First-principles data

We ran HISS on a sheet of PbI₂ and found that its valence band maximum below the vacuum level is 7.26 eV.
When LaPdSb₂ (P4/nmm) is calculated with HSEsol, the calculated VBM–CBM gap is 0.00 eV.
When Ni substituting for Fe in Ba3CaFe2O9 (P-3m1) (1 in 6) is calculated with r2SCAN+rVV10, the total spin moment m_s of the cell is 4 Bohr magnetons and the largest on-site spin moment is 2.394 Bohr magnetons.
When Zn₅S₂Te₃ (100) (I4̄m2) (4.1 Å thin film) is calculated with GGA-PBEsol, the EA is 3.46 eV.
We ran r²SCAN on the (001) surface of TiAu2Zn2 (Cmcm) (4.3 Å film) and found that its workfunction is 4.48 eV.
When Au₂Bi₃ (0001) (P6₃/mmc) (20.0 Å thin film) is calculated with LDA, the calculated VBM–CBM gap is 0.00 eV.
When InGaSb₂ (110) (Pmc2₁) (15.4 Å thin film) is calculated with LDA, the EA is 4.35 eV.
We ran HISS on substitutional S on the O site in B1 CdO (site fraction 1/16) and found that its DOS near E_F (about ±0.4 eV) is 0.000 states/eV per atom.
When Li substituting for Zn (next to 4 Se) in HgZnSeTe (P-4m2) (1 in 8) is calculated with r2SCAN+D3(BJ)-ATM, the substitution energy E_sub is -0.45 eV.
We ran WC on Y₂ZnAl (110) (P4/mmm) (7.5 Å thin film) and found that its DOS near E_F (about ±0.2 eV) is 0.864 states/eV per atom.
When substitutional Al on the Si site in SrSi2-type BaSi₂ (site fraction 1/32) is calculated with LDA (remark: doubtful: the moment doesn't fit the electron count, so bands are partly filled on this k-mesh), the total spin moment m_s of the cell is 0.540 Bohr magnetons and the largest on-site spin moment is 0.093 Bohr magnetons.
We ran HSE on Sr₄Zn₂Sb₃P (Cm) and found that its ρ is 4.801 g/cm^3, its mean nearest-neighbor separation is 2.843 Å, its lattice parameter a is 14.79 Å, its b lattice parameter is 6.634 Å, its lattice constant c is 6.887 Å and its interaxial angle β in the conventional cell is 116.0 degrees.
We ran LDA on Y₃AuZn₂ (P4/mmm) and found that its DOS near E_F (about ±0.4 eV) is 0.806 states/eV per atom.
We ran r²SCAN on Ba2CaF6 (Immm) and found that its lattice parameter a is 4.217 Å, its b lattice parameter is 5.993 Å and its lattice constant c is 12.50 Å.
We ran r2SCAN+rVV10 on a neutral Se-on-W antisite (site 2 of 3) in TaW₃S₂Se₆ (Pm) (24-atom supercell) and found that its mean radial shift ⟨Δr⟩ of the defect's first neighbours (negative if inward) is 0.119 Å and its greatest distance moved by any host atom is 0.202 Å.
We ran r²SCAN on BaSrZrS₂Te₂ (Cmcm) (remark: doubtful: the gap is so narrow that the bands may be inverted) and found that its hole effective mass (harmonic mean over directions) is 0.329 m_0.
When a neutral Ge-on-Si antisite (next to 1 Ge and 3 Si) in SnSiGe₂ (P3m1) (32-atom cell, μ_i = μ_i(pure element)) is calculated with HSE (remark: doubtful: it includes the strain energy of another functional's geometry), the E_form is -0.12 eV.
When substitutional In on the Ge site (site 1 of 6) in SnGe₁₅ (P4̄2m) (In doping level: 6.67%) is calculated with GGA-PBEsol, the DOS near E_F (about ±0.4 eV) is 0.162 states/eV per atom.
We ran r²SCAN on Sc4SbBi3 (P2/c) and found that its minimum atomic pair distance r_min is 2.957 Å.
When ZnRu₇Si₈ (Fd3̄m) (distant pair) is calculated with HSE, the DOS near E_F (about ±0.4 eV) is 0.171 states/eV per atom.
We ran HSE on a neutral missing N atom in Y₄N₂S₂Se (C2/m) (27-atom supercell) and found that its calculated maximum bandgap in the neighbourhood of the Fermi energy is 1.699 eV and its calculated ε(lowest unoccupied) − ε(highest occupied) is 0.000 eV.
When Ni₈Zr₇Ti (I4/mmm) is calculated with SevenNet-l3i5 (machine-learned potential), the V/N is 16.3 Å3/atom.
We ran r²SCAN on Ta₃WAs₄ (Cc) and found that its average bond length from W to its 8 closest atoms is 2.710 Å and its average bond length from Ta to its 8 closest atoms is 2.724 Å.
We ran HSE06+D3 on a sheet of HfTiS₂Se₂ (Pm) (1 layer thick) and found that its calculated direct gap E_g,dir is 0.823 eV.
When FeCoAl₂ (P4/mmm) (biaxially strained by +2.25% in the (001) plane) is calculated with GGA-PBEsol, the DOS near E_F (about ±0.4 eV) is 0.810 states/eV per atom, the degree of spin polarisation around E_F is -39.29 % and the largest on-site spin moment is 0.595 Bohr magnetons.
We ran GGA-PBEsol on a (001) film of Ni₃P (ca. 10 Å thick, outermost nickel exchanged for copper) and found that its mean nearest-neighbor separation is 2.229 Å, its distance between the outermost atomic planes is 8.854 Å and its d_NN between a substituted site and the rest of the film is 2.263 Å.
When La₃N₂S (112̄0) (P3̄m1) (3.8 Å thin film) is calculated with SevenNet-0 (machine-learned potential), the surface energy γ is 0.45 J/m2.
When substitutional Pt on the Ta site in trirutile Ta₂VO₆ (site fraction 1/8) is calculated with r²SCAN (remark: not the ground state; doubtful: the moment doesn't fit the electron count, so bands are partly filled on this k-mesh), the total spin moment m_s of the cell is 10.33 Bohr magnetons and the largest on-site spin moment is 2.037 Bohr magnetons.
When SnGe (001) (Pmma) (18.5 Å film with H-terminated surfaces) is calculated with GGA-PBEsol, the calculated VBM–CBM gap is 0.00 eV.
When the (100) surface of LaGa3 (C2/m) (10.9 Å film) is calculated with r²SCAN, the mean nearest-neighbor separation is 2.729 Å, the distance between the top and bottom atomic planes of the slab is 9.064 Å and the minimum atomic pair distance r_min is 2.573 Å.
We ran GGA-PBEsol on Ca2YLu3O8 (Cm) and found that its ΔE_f is -3.44 eV per atom.
When SrTiF₆ (R3̄m) is calculated with GGA-PBEsol, the G_VRH is 15.56 GPa, the modulus of elasticity (Hill average) is 43.13 GPa, the C11 is 85.89 GPa, the C12 is 64.64 GPa and the C13 is 36.27 GPa.